DFT results

PBE0@PBE run on LiO4Br, two-dimensional crystal finished: EA = 3.6 eV